{"compound": "CaCl4", "space_group": "P-1", "method": "DFT-PBEsol", "cell volume per atom [A^3/atom]": 26}
{"compound": "TiCuGa2", "space_group": "P4/mmm", "method": "DFT-PBEsol", "cell volume per atom [A^3/atom]": 14}